Computed values

Calculations on the reaction TiCpCl3* → Ti(cyclo[CCHCHCHCH])Cl3* + H* on Al-terminated γ-TiAl(110) with r²SCAN+rVV10//rev-vdW-DF2 (remark: this method puts whole depositions too far uphill; the energy of spin polarization is rev-vdW-DF2's; the slab's lower magnetic state isn't used) yield a reaction energy for separately adsorbed reactants and products of -0.94 eV.

Calculations on the elementary step Mo(cyclo[C(CHCH3)CHCHCHCHCH])(ads) → Mo(ads) + cyclo[C(CHCH3)CHCHCHCHCH](ads) on the Mo(321) surface with RPBE//rev-vdW-DF2 (remark: this method puts whole depositions too far uphill) yield a reaction energy for separately adsorbed reactants and products of 0.05 eV.

With r²SCAN+rVV10, we obtain for the reaction Si-CH3 + HBr → Si-Br + CH4 of one molecule with one Si-CH3 bond in Si36N22C28H54 model of a-SiCN:H at 39 at% H (mean of representative bonds, n = 3) (remark: this method missed its lab check on reaction energies; the glass is a bond-switching model) a reaction energy (relative to the gas-phase molecule and pristine glass, by-product in the gas phase, negative if exothermic) of -1.23 eV.

With r²SCAN+rVV10//rev-vdW-DF2, we obtain for detachment of acac from SiH2 in SiH2OC(CH3)(CHC(CH3)(O))* on Ru(10-15), with both fragments remaining adsorbed (acac: acetylacetonate) (remark: not checked against measurements) a reaction energy for separately adsorbed reactants and products of 0.06 eV.

Calculations on bond scission in SiBrI3* yielding SiBrI2* + I* on hexagonal MoSi2(10-11) terminated by Si atoms with RPBE//rev-vdW-DF2 (remark: not checked against measurements; the surface itself rearranges) yield a reaction energy for separately adsorbed reactants and products of -0.82 eV.

With rev-vdW-DF2//r²SCAN+rVV10, we obtain for the reaction AlHMe2 → AlHMe* + Me* (AlHMe2 = hydridodimethylaluminium) on bare copper(111) (in-plane cell area 0.88 nm²) (remark: not checked against measurements) an energy change of reaction from isolated reactants to adsorbed products of -1.02 eV.

Calculations on the reaction Ru(chd)(CO)3 → C9H7O3Ru* + H* (by C-H scission, on the surface's metal atoms; Ru(chd)(CO)3 = tricarbonyl(1,3-cyclohexadiene)ruthenium) at a full inhibitor layer of butanal (bound by butanal → C4H7O* + ½ H2; 5.6 per nm²), less one molecule per cell, on clean (100)-oriented TiN surface (in-plane cell area 1.78 nm²) with rev-vdW-DF2//r²SCAN+rVV10 (remark: not checked against measurements; a product has no bond to the surface, and might desorb) yield an energy change of reaction from isolated reactants to adsorbed products of 1.69 eV.

Calculations on the reaction MoO2Cl2 → MoOCl2* + O* at a full inhibitor layer of ethanol (bound by EtOH → C2H5O* + ½ H2; 5.4 per nm²), less one molecule per cell, on bare Co(0001) (1.47 nm² cell) with rev-vdW-DF2//r²SCAN+rVV10 (remark: not checked against measurements; its electronic state is in doubt; the reference layer relaxed to a lower form) yield an energy change of reaction from isolated reactants to adsorbed products of -0.71 eV.

With r²SCAN+rVV10, we obtain for the etch step HCl(g) → Cl (on 1 Al) + H (on 1 O) (HCl splitting its H-Cl bond, starting over Al and O) on bare α-Al2O3(0001) (1.37 nm² cell) (remark: not checked against measurements) a reaction energy ΔEr from the isolated reactants to the product of -2.25 eV.

Calculations on the etch step (*Si)2SiBr2 + HBr(g) → (*Si)SiBr3 + *SiH (HBr breaking the Si-Si back bond; once the site has reacted with 1 Br2) on Si(100)-(2×1), with one Br on each dimer atom (1.18 nm² cell) with r²SCAN+rVV10 (remark: not checked against measurements; includes the strain of a crowded layer; one ligand starts as a bridge to another atom; other bonds change too) yield a reaction energy ΔEr from the isolated reactants to the product of -1.76 eV.

With optB88-vdW//rev-vdW-DF2, we obtain for the surface reaction SiI2CH3(a) → CH3(a) + SiI2(a) over Si-terminated PtSi(011) (axes b < a < c) (remark: not checked against measurements) a reaction energy for separately adsorbed reactants and products of -0.29 eV.

With rev-vdW-DF2//r²SCAN+rVV10, we obtain for the reaction MoCl5 → MoCl4* + Cl* at a full inhibitor layer of butylamine (bound by BuNH2 → C4H10N* + ½ H2; 6.1 per nm²), less one molecule per cell, on bare tungsten(110) (in-plane cell area 1.48 nm²) (remark: not checked against measurements; other bonds change too; the inhibitors move aside, over an unknown barrier) an energy change of reaction from isolated reactants to adsorbed products of -3.09 eV.